Calculated properties

Calculations on the reaction NH3* + Cl* → NH2* + HCl* on Rh(211) precovered with 5.6 Cl per nm² (1.07 nm² cell) with RPBE//rev-vdW-DF2 (remark: not checked against measurements) yield a reaction energy (each species adsorbed separately) of 1.15 eV.
Calculations on an Ag<sub>Y</sub> center in trigonal yttrium oxyfluoride with DFT-HSE06 yield a distance from the Ag atom to its nearest neighbour, O (charge -2) of 2.39 Å, a displacement of the Ag atom from the lattice site (charge -2) of 0.13 Å, a distance from the Ag atom to its nearest neighbour, O (charge -4) of 2.57 Å and a displacement of the Ag atom from the lattice site (charge -4) of 0.83 Å.
Calculations on a free-standing 0.98 nm diameter [0001] nanowire of Al3Ir (P63/mmc) (38 atoms per repeat, as Al28Ir10, 300 K, current along the wire) with DFT-r2SCAN (remark: not checked against measurements; partly reconstructed from the ideal cut; magnetic here, unlike the bulk, perhaps spuriously; another spin state competes) yield a ballistic conductance of 5.00 G₀, a ballistic conductance per cross-sectional area of 0.517 ×10¹⁵ S/m², a ratio to the bulk's ballistic conductance per area of 1.55, a ratio to the bulk's conductivity (at the same constant relaxation time) of 1.21 and a share of the ballistic conductance in the majority spin channel of 51 %.
With binary-encounter-Bethe (BEB) theory on G0W0 levels//ωB97X-D3(BJ), we obtain for gaseous SiMe3(StBu) (name: (tert-butanethiolato)trimethylsilane) (remark: not checked against measurements) an electron-impact ionization rate coefficient (Maxwellian electrons, kT = 2 eV) of 8.2e-16 m³/s, an electron-impact ionization rate coefficient (Maxwellian electrons, kT = 3 eV) of 6.4e-15 m³/s, an electron-impact ionization rate coefficient (Maxwellian electrons, kT = 5 eV) of 4.1e-14 m³/s and an electron-impact ionization rate coefficient (Maxwellian electrons, kT = 10 eV) of 2.1e-13 m³/s.
With DFT-PBEsol, we obtain for the band of the bend of OH bonded to Si (mixed with the Si-O stretch of OH bonded to Si; bend of OH bonded to B; the highest in wavenumber of 3 such; 2 modes per cell) at the reacting site before the step B-O-H* + HfCl4 → B-O-HfCl3* + HCl (earlier: BCl3 binds at O-H and loses Cl as HCl, then H2O replaces the grafted group's Cl with OH, releasing HCl (twice)) on α-cristobalite SiO2(101) with 4.9 single silanols per nm² (1.6 nm² cell) (remark: not checked against measurements; rough, from few k-points) an infrared intensity (per cell, summed over both in-plane directions) of 170 km/mol.
Calculations on the etch step *RuF2 + *F → RuF3(g) (the Ru is an adatom, and takes F from the terrace) on RuAl(110) with 1.0 F per nm² on the terrace (1.00 nm² supercell) with RPBE//r2SCAN+rVV10 (remark: not checked against measurements; a higher saddle may lie on the way; its electronic state is in doubt; r2SCAN+rVV10's magnetism here may be an artefact) yield an activation barrier of 0.86 eV and a reverse barrier (from the adsorbed products) of 0.08 eV.
With r2SCAN+rVV10, we obtain for a lone Mo adatom on stepped Ag(111) at the B step (triangular microfacet) (remark: this method missed its lab check on metal adatoms; one such structure, met by chance) an adsorption energy from the free atom, once it has entered or rearranged the surface of -2.898 eV.
Calculations on a freestanding 0.99 nm thick membrane with (110) surface orientation, made of copper dialuminide (CuAl<sub>2</sub>) (I4/mcm, no. 140) (9-layer slab, Al-terminated on both sides, outermost Al–Al interlayer spacing 1.35 Å before relaxation, ordered Cl adlayer on the top surface at 4.9 atoms/nm², transport along [1-1-1] at 300 K) with RPBE on rescaled r2SCAN geometries (remark: not checked against measurements) yield a ballistic conductance per width (Fermi level shifted by -0.2 eV) of 7.20 G₀/nm, a ballistic conductance per width (Fermi level shifted by -0.1 eV) of 7.48 G₀/nm, a ballistic conductance per width (Fermi level shifted by +0.1 eV) of 6.59 G₀/nm and a ballistic conductance per width (Fermi level shifted by +0.2 eV) of 6.86 G₀/nm.
Calculations on an ordered monolayer of the carboxylic acid C8H8O2 (R-COOH → RCOO* + ½ H2, R = benzyl) on adsorbate-free Mo(110) surface (coverage 3.58 molecules nm⁻², 1 per surface cell) with optB88-vdW on rev-vdW-DF2 geometries (remark: not checked against measurements; noisy by about 0.05 eV) yield a work function of the uncoated surface of 4.85 eV.
Calculations on vacancy-compensated HfO<sub>2</sub>:La (space group Pca21, 12.5 at.% La on a cation basis, 3.12% of O sites empty, dopants filling neighboring cation planes ⊥ c in turn) (mechanically free, Hf<sub>28</sub>La<sub>4</sub>O<sub>62</sub> cell, monodomain, long axis as 1, polarization as 3, sign of P taken from the fluorite reference) with DFT (LDA) (remark: not checked against measurements; the polar phase is strongly distorted) yield a piezoelectric constant e33 of -1.02 C/m², a piezoelectric constant e31 of -0.35 C/m², a piezoelectric constant e32 of -0.71 C/m², a piezoelectric constant e15 of -0.03 C/m² and a piezoelectric constant e24 of 0.47 C/m².
With optB88-vdW//rev-vdW-DF2, we obtain for the reaction Ni(CH2CHCH2)(Cp)* → Ni(CH2CHCH2)* + (Cp)* on Ni/Si-terminated NiSi(111) precovered with 2.6 H per nm² (supercell area of 1.16 nm²) (remark: the same calculation in rev-vdW-DF2 missed its lab check on clean surfaces' barriers; the barrier may be too high, as the path starts above the reactants' lowest state; the layer rearranges into a higher form than its reference, and a lower one may exist; DFT didn't follow the whole path) an energy of the transition state relative to the gas-phase reactant of -0.75 eV.
Calculations on an O atom (bonded to 3 Ga; 3.86 Å from the defect) at interstitial H (charge +1; as a hydroxyl; nearest metals Ga at 2.4 Å, Ga at 2.7 Å, Ga at 3.1 Å, Ga at 3.3 Å and Ga at 3.3 Å) in amorphous Ga2O3 with DFT-r2SCAN (remark: such values missed their lab check; a learned potential made the glass) yield a quadrupole coupling C_Q of ¹⁷O of 5.89 MHz and a field-gradient asymmetry η of 0.60.
With r2SCAN+rVV10, we obtain for the etch step HBr(g) → Br (on 1 Al) + H (on 1 O), with the surface's O-Al and O-Al parted (HBr splitting its H-Br bond, starting over Al and O) on amorphous Al<sub>2</sub>O<sub>3</sub> surface with 7.2 fluorine atoms per square nanometer (cell area 1.11 nm²) (remark: a surface atom is also pulled from its site; one patch of a glass that a learned potential made; the surface is metastable, as it has a lower form) a zero-point correction to the reaction energy (from the separated reactants to the product) of 0.14 eV.
With CCSD(T)//ωB97X-D3(BJ), we obtain for the protolytic elimination of HCl from Sc(NH<sub>2</sub>)<sub>2</sub>Cl + NH<sub>3</sub> to form Sc(NH<sub>2</sub>)<sub>3</sub> in the gas phase (remark: the same calculation in ωB97M-V missed its lab check on transition metals' reaction enthalpies) a reaction enthalpy at 298 K of 120.1 kJ/mol.
Calculations on the TS for ligand exchange between Si(OCH<sub>3</sub>)<sub>4</sub> and SiH<sub>3</sub>N(CH<sub>3</sub>)<sub>2</sub> in the gas phase giving Si(N(CH<sub>3</sub>)<sub>2</sub>)(OCH<sub>3</sub>)<sub>3</sub> + SiH<sub>3</sub>OCH<sub>3</sub> (spin multiplicity 1, reaction step 1/2) with ωB97X-D3(BJ) yield a Si-O distance (bond that the reaction breaks) of 1.76 Å, a Si-O Mayer bond order (bond that the reaction breaks) of 0.79, a Si-N distance (bond that the reaction breaks) of 1.84 Å, a Si-N Mayer bond order (bond that the reaction breaks) of 0.78, a Si-N distance (bond that the reaction forms) of 1.98 Å and a Si-N Mayer bond order (bond that the reaction forms) of 0.71.
With DFT-HSE06, we obtain for interstitial K in zinc-blende GaSb (F-43m) (remark: a lower state may be missing; this method missed its lab check) a highest stable charge of 1 e and a lowest stable charge of 0.00 e.
Calculations on the surface reaction MoBr<sub>4</sub>* → MoBr<sub>3</sub>* + Br* on silicon-terminated Mo<sub>3</sub>Si(110) precovered with 7.4 CH<sub>3</sub>/nm² (supercell area of 1.35 nm²) with rev-vdW-DF2 (remark: this method missed its lab check on clean surfaces' barriers; the layer has a lower arrangement that the search missed; the barrier may be far too high, as the top wasn't joined to the reactant; any barrier to entering the layer is left out; no saddle, as the path falls straight to the products) yield an energy of the proposed path's top relative to the gas-phase reactant of 0.16 eV.
With binary-encounter-Bethe (BEB) theory on G0W0 levels//ωB97X-D3(BJ), we obtain for gaseous SnMe2(OMe)2 (name: dimethoxodimethyltin) (remark: not checked against measurements) a total electron-impact ionization cross section at 10 eV of 0.00867 Å², a total electron-impact ionization cross section at 12 eV of 0.723 Å², a total electron-impact ionization cross section at 15 eV of 2.40 Å², a total electron-impact ionization cross section at 20 eV of 6.92 Å², a total electron-impact ionization cross section at 30 eV of 13.4 Å² and a total electron-impact ionization cross section at 50 eV of 18.8 Å².
With DFT-HSE06, we obtain for V_O–Cl complex near the a-HfO<sub>2</sub>/a-SiO<sub>2</sub> interface (in the amorphous HfO<sub>2</sub>, 2.7 Å away from interface 1) (remark: one site in one model) a net spin moment (charge state -3) of 0.00 μB, a length of the Cl atom's shortest bond, to Hf (charge state -3) of 2.538 Å and an intrinsic atomic orbital (IAO) charge of the Cl atom (charge state -3) of -0.24 e.
With DFT-r2SCAN, we obtain for F on O's site in amorphous In-Ga oxide (In:Ga = 1:5) (charge +1, as a fluoride ion, with F bonded to Ga at 1.91 Å, Ga at 2.04 Å) (remark: a learned potential made the glass) a highest harmonic wavenumber of the defect's atoms, with the host held of 430 cm-1 and a Bader charge of that F of -0.79 e.
With r2SCAN+rVV10//rev-vdW-DF2, we obtain for Al(C2H5)3 adsorbed on Al-terminated γ-TiAl(110) precovered with 3.7 N(CH3)2 per nm² (supercell area of 1.37 nm²) (remark: the same calculation in rev-vdW-DF2 missed its lab check on clean surfaces; it may split as it lands; an adsorbed state may be short-lived; the slab's lower magnetic state isn't used; it binds differently on the clean surface) a change in adsorption energy from the clean surface (positive if weaker) of 0.66 eV.
Calculations on the Ca<sub>Hf</sub>–C<sub>O</sub> center in monoclinic hafnium dioxide (lowest formation energy configuration for each q) with DFT-HSE06 (remark: not checked against measurements) yield a transition level above valence band (0/-1) of 3.46 eV, a pressure coefficient of the transition level's height above the valence band (0/-1) of 4 meV/GPa and a pressure coefficient of the transition level's depth below the conduction band (0/-1) of -4 meV/GPa.
With transition-state theory on PBEsol with r2SCAN+rVV10's prefactor, we obtain for a single Ga_ad on bare, dimerized Si(100) (buckled, p(2×2)) (remark: the same calculation in r2SCAN+rVV10 missed its lab check on barriers; the search for paths was incomplete; a saddle lies slightly off the traced path) a rate per path of hopping in the easiest direction (25 °C) of 220000 s⁻¹, a rate per path of hopping in the easiest direction (100 °C) of 6.5e+06 s⁻¹ and a rate per path of hopping in the easiest direction (250 °C) of 3e+08 s⁻¹.
With DFT-r2SCAN, we obtain for an O atom (bonded to 2 In and 1 Ga; 3.08 Å from the defect) at interstitial H (charge +1; as a hydroxyl; nearest metals Ga at 2.5 Å, In at 2.6 Å, In at 2.7 Å, In at 2.8 Å and In at 2.8 Å) in amorphous In-Ga-Zn-O (In:Ga:Zn = 3:2:1) (remark: such values missed their lab check; a learned potential made the glass) a quadrupole coupling C_Q of ¹⁷O of 4.71 MHz and a field-gradient asymmetry η of 0.54.